Simulation summary

monoclinic HfO2 (space group P21/c), Si on O's site, on the 4e site with 3 Hf + 1 O neighbours at a mean 2.19 Å by DD-RSH-CAM → shortest Si–Hf bond length, q = -4 2.42 Å, off-centre displacement of the Si atom at charge -4 1.31 Å
HfZrO4 (space group Cmmm), Si on O's site, on the 4g site with 1 Hf + 2 Zr neighbours at a mean 2.10 Å by DFT (r2SCAN) (remark: this charge state isn't settled) → shortest Si–Hf bond length, q = -4 2.48 Å, off-centre displacement of the Si atom at charge -4 1.41 Å